DFT results

Calculations on *CHCHC(C)O → *CCHC(C)O + *H over Ru(101̄5) with rev-vdW-DF2 (remark: not checked against measurements) yield an energy of reaction with all species adsorbed separately of -0.36 eV. Calculations on H_O (one H on an O site) in amorphous Ga₂O₃ (sample size 24 (sites that can act as electron traps), Fermi level at EC) with HISS (remark: a learned potential made the glass; not checked against measurements) yield a fraction of sites for which q = -1 is the stable charge state of 79 % and a fraction of sites for which q = +1 is the stable charge state of 21 %.